Computed values

When C_Sb substitutional defect at a 90° Shockley partial with Ga core in GaSb in F-43m, No. 216 (Burgers vector 1/6⟨112⟩, line along ⟨110⟩, glide plane (111), core structure: glide set, with the double-period reconstruction, one defect per 17.3 Å of line) is calculated with DFT-r2SCAN, the nearest-neighbor distance of C in bulk, q = -1 is 2.07 angstrom and the Löwdin charge of C in the bulk, charge state -1 is -0.71 e.